Simulation summary

With SevenNet-l3i5 (machine-learned potential), we obtain for WC-type VN [P-6m2] (+1% uniaxial strain along [1-100]) a strain-induced change in total energy of 1.178 meV/atom and a uniaxial tensile stress (negative in compression) of 4.363 GPa.